Simulation summary

Formula; Symmetry; Case; Method; Remark; Result
silicon; Fd-3m; Sb_Si at the 60° perfect dislocation, Burgers vector 1/2⟨110⟩, line along ⟨110⟩, glide plane (111), core structure: glide set, with a 5/7 ring and its core atoms paired along the line, one defect per 15.4 Å of line; HSE06 on r2SCAN geometries; not checked against measurements; "lowest-formation-energy charge state in the dislocation core, E_F at midgap 1 e; equilibrium charge state q in the bulk for E_F = E_VBM + E_g/2 1 e"
Si36F8O68 model of FSG (SiOF) containing 7 atom % F; -; one H2O molecule, one amorphous cell, at its Si11O11 ring bottleneck, nearest atom 1.96 Å from the center in the gas-free matrix, minimum penetrant–matrix distance H–O 2.30 Å; r2SCAN on r2SCAN+rVV10 geometries; "not checked against measurements; the glass is a bond-switching model"; "E_a for permeation (highest transition state on the easiest route through the glass vs. the free gas) 0.11 eV; E_TS − E_min for diffusion (TS: highest point of the easiest path through the glass, min: lowest-energy site) 0.44 eV"
zinc oxide; -; C(O), optimal growth conditions for doping, C at 0 eV and O at -3.28 eV on a chemical-potential scale where the pure elements are 0; r2SCAN with HSE06 band edges; not checked against measurements; "formation energy (charge +2, Fermi level at VBM) 1.87 eV; formation energy (charge +1, Fermi level at VBM) 2.87 eV; formation energy (charge 0, Fermi level at VBM) 4.22 eV; formation energy (charge -1, Fermi level at VBM) 6.42 eV; formation energy (E_F = E_g/2) 4.14 eV"
hcp titanium; -; S(Ti); r²SCAN; the same calculation in PBEsol missed its lab check; "lowest eigenvalue of the elastic dipole tensor (positive for lattice expansion) -15.6 eV; median of the three elastic dipole tensor eigenvalues (positive when the crystal tends to expand) -9.6 eV; largest principal value of the elastic dipole tensor (positive for lattice expansion) 8.5 eV"
nickel; -; Ir(Ni); GGA-PBEsol; the same calculation in RPBE missed its lab check; isotropic elastic dipole (positive for lattice expansion) 6.8 eV
the reaction Pt(CH2CHCH2)* → Pt(CH2CHCH)* + H* on Si-terminated PtSi(011) (axes b < a < c); -; -; RPBE//rev-vdW-DF2; this method puts whole depositions too far uphill; reaction energy relative to isolated adsorbed species, without coadsorbate interactions -0.04 eV
wurtzite-structure GaN with 33.3% of its cation sites occupied by In; -; (0001) film, biaxial strain ε = +1%, one quasi-random cation arrangement in a Ga32In16N48 cell; r2SCAN+rVV10; not checked against measurements; electromechanical coupling coefficient k_t² 3.7 %
Ga2O3 in the amorphous phase; -; O atom (bonded to 3 Ga at 1.84 to 2.10 Å), pristine, quenched model 2; r2SCAN with semicore states; "such values missed their lab check; a learned potential made the glass"; nuclear quadrupole coupling constant C_Q of ¹⁷O 3.80 MHz
ScAl7N8; Cm; Zr(Sc), ordered alloy; DD-RSH-CAM; "a lower state may be missing; this method missed its lab check on levels"; "ZPL position for hole capture by a center of charge 0 5.36 eV; Franck–Condon relaxation energy on hole trapping by the 0 charge state 0.78 eV; mean energy of the phonons coupled to hole capture by a centre of charge 0 79 meV; lower limit on the Huang–Rhys factor for hole capture by a center of charge 0 9.9; classical hole capture barrier (q = 0) 6.73 eV; emission peak energy for radiative hole capture in charge state 0 4.58 eV"
free pair of neutral fluorine and selenium atoms; -; lowest electronic state found, head-on collision, vs. center-of-mass energy; scalar-relativistic Hartree-Fock; not checked against measurements; "closest-approach distance at 1000 eV 0.4251 angstrom; closest-approach distance at 3000 eV 0.2775 angstrom"
In2O3 in the amorphous phase; -; O atom (bonded to 4 In at 2.12 to 2.25 Å), pristine, quenched model 4; HSE06 on r2SCAN geometries; "such values missed their lab check; a learned potential made the glass"; nuclear quadrupole coupling constant C_Q of ¹⁷O 2.11 MHz
InGaZnO4 quenched into the amorphous state at 270 K ps⁻¹; -; "O atom (bonded to 1 Ga and 2 Zn; 3.07 Å from the defect) at interstitial H (charge +1; as a hydroxyl; nearest metals Zn at 2.6 Å, Ga at 2.7 Å, In at 2.7 Å, Zn at 2.7 Å and Zn at 2.8 Å)"; HSE06 on r2SCAN geometries; "such values missed their lab check; a learned potential made the glass"; nuclear quadrupole coupling constant C_Q of ¹⁷O 5.38 MHz
isolated slab with 6 metal-atom layers built from bulk P21/c Hf0.5Zr0.5O2 in the (100) orientation; -; alternating Hf and Zr planes, 2×1 supercell, clean surfaces; PBEsol on r2SCAN+rVV10 geometries; not checked against measurements; "surface energy γ (mean of both faces) 1.70 J/m2; energy with respect to the bulk monoclinic (P21/c) phase 484.3 meV per cation; absolute electrostatic potential energy difference between the vacuum regions on either side of the slab 0.00 eV"
Li2Ga; Cmcm; DFT-r2SCAN optimised structure, c_0 < a_0 < b_0; GGA-PBEsol; -; Sharvin conductance per unit area through the (111) plane 0.508 ×10¹⁵ S/m²
reaction CNH* → NH* + C* on Sc/Si-terminated ScSi(010) (axes c < a < b); -; -; rev-vdW-DF2; "not checked against measurements; the program warned about an electronic state"; reaction energy relative to isolated adsorbed species, without coadsorbate interactions 0.36 eV
orthorhombic dimolybdenum carbide; -; -; r2SCAN+rVV10//rev-vdW-DF2; not checked against measurements; enthalpy of formation at 298 K (harmonic approximation) -0.165 eV atom⁻¹
wurtzite-structure GaN with 16.7% of its cation sites occupied by La; -; Ga40La8N48 SQS (one configuration), (0001) film strained biaxially by 0%, homogeneous +P to -P or reverse switching through the layered hexagonal structure; r2SCAN+rVV10; -; "anion switching displacement relative to the cations (mean) 1.280 angstrom; effective charge per anion over the polarization reversal path -2.97 e"
the gas-phase reaction Nb(OEt)5 + SiH4 → NbH(OEt)4 + SiH3(OEt); -; -; ωB97M(2)//PBE0-D3(BJ); "not checked against measurements; the saddle lies below the separated products; a lower saddle may have been missed"; one-step barrier height in enthalpy at 298 K with respect to the free reactants 26.3 kJ/mol
the gas-phase protolysis TaF5 + HI → TaF4I + HF; -; -; transition-state theory with Eckart tunneling on ωB97M-V//ωB97X-D3(BJ); this method missed its lab check on rates; "log₁₀ reaction probability per collision (100 °C, high-pressure limit) -9.2; log₁₀ reaction probability per collision (200 °C, high-pressure limit) -8.0; log₁₀ reaction probability per collision (300 °C, high-pressure limit) -7.2; log₁₀ reaction probability per collision (400 °C, high-pressure limit) -6.6"
monoclinic HfO2; P21/c; Re on Hf's site, net spin 2 μB at charge +1 and 3 μB at charge 0; DD-r2SCAN; "a lower electronic state was found; such values missed their lab check"; "vertical photoluminescence energy for electron capture at charge +1 1.60 eV; E_abs for electron photoemission to the conduction band from q = 0 (vertical) 4.81 eV"
boron nitride; F-43m; intrinsic Frank partial, b = 1/3⟨111⟩, line direction ⟨110⟩, stacking fault on (111), lowest-energy core structure found, dislocation dipole array with core separation 12 Å; r²SCAN; "the same calculation in HSE06 missed its lab check; the cell has little or no gap, so it may not be converged; bands overlap or are partly filled"; "highest occupied level relative to the bulk VBM, over both cores (bulk band gap 5.0 eV) 1.04 eV; lowest empty electronic level of the two cores, referenced to the bulk E_v (E_g,bulk = 5.0 eV) 1.03 eV"
clean TiN (100) facet; -; "reaction [C2H5O]* + Hf(NMe2)4 → NMe2* + [C2H5O]Hf(NMe2)3 (Hf(NMe2)4 = tetrakis(dimethylamido)hafnium) at a full inhibitor layer of ethanol (bound by EtOH → C2H5O* + ½ H2; 6.7 per nm²), in-plane cell area 1.78 nm²"; rev-vdW-DF2//r2SCAN+rVV10; "not checked against measurements; from a constrained structure, not a true saddle"; "E_TS − E(separated reactants) 3.97 eV; E_TS − E_IS, with the adsorbed state as initial state (IS) 4.46 eV"
gas-phase dissociation Hnacnac → CH3NHCCHC(CH3)NCH3 + CH3; -; parent molecule: N,N'-dimethyl-2,4-pentanediimine (enamine); ωB97M-V//ωB97X-D3(BJ); not checked against measurements; bond dissociation energy (BDE) at 0 K 4.31 eV
cyclo[CCHCHCHCH] adsorbed on Ni/Si-terminated NiSi(010) (axes b < a < c); -; -; r2SCAN+rVV10//rev-vdW-DF2; the same calculation in rev-vdW-DF2 missed its lab check; formation energy ΔE_f with respect to gaseous CH4 and H2 5.47 eV